Computed values

Sc4Te4Se (#87) / DFT (r2SCAN) / formation energy from the elements -1.5 eV per atom
Y20CoSi11 (#38) / DFT (r2SCAN) / formation energy from the elements -0.7 eV per atom
LaMg2Pd (#63) / DFT (r2SCAN) / formation energy from the elements -0.5 eV per atom
LaSc7Cr8Te8O48 (#2) / hybrid DFT (HSE06) / formation energy from the elements -2.2 eV per atom
KCuPtSe5 (#11) / r2SCAN+rVV10 / formation energy from the elements -0.5 eV per atom
V3Zn (#65) / DFT (r2SCAN) / formation energy from the elements 0.0 eV per atom
I-phase Cu2MoS4 / r2SCAN+D4 / formation energy from the elements -0.5 eV per atom
Cs2LiVO4 (#36) / r2SCAN+rVV10 / formation energy from the elements -2.5 eV per atom